Calculated properties

Crystal  Case  Method  Remark  ν at 50% cumulative κ$_L$ [THz]  Phonon mean free path Λ corresponding to a normalized cumulative thermal conductivity of 50% [nm]
4H-SiC  Na$_{C}$, 4H polytype, hexagonal (h) C site, charge +3, Na relaxed off the site, like an interstitial beside a vacancy, no free-carrier scattering, 1e20 defects/cm³, 300 K, relaxation-time approximation  PBEsol (partly with r2SCAN force constants) + T-matrix and Boltzmann transport  the same calculation in r2SCAN missed its lab check on dopants that give free carriers; the defect's scattering is probably a little low; from a small supercell, whose images affect the defect strongly; rough, as a distortion around the defect is nearly unstable  2.6  430